Ca6As2PBr3 (No. 12); r2SCAN+rVV10; me* (DOS): 1.1 mₑ; conduction-band effective DOS at 300 K: 3.1e+19 cm^-3; CB1–CB2 separation: 0.51 eV; valence-band hole effective mass: 1.9 mₑ; hole density-of-states effective mass: 2.8 mₑ; effective density of states at the valence band edge at 300 K: 1.2e+20 cm^-3